Simulation summary

At the scalar-relativistic CCSD(T) level, the sodium–bromine neutral-atom pair in isolation (most stable electronic state found, E = 0 for the dissociated atoms) (remark: not checked against measurements) shows an interaction energy (0.5 Å apart) of 794.5 eV, an interaction energy (0.6 Å apart) of 466.3 eV, an interaction energy (0.7 Å apart) of 273.4 eV, an interaction energy (0.8 Å apart) of 162.7 eV, an interaction energy (0.9 Å apart) of 100.7 eV and an interaction energy (1 Å apart) of 65.08 eV.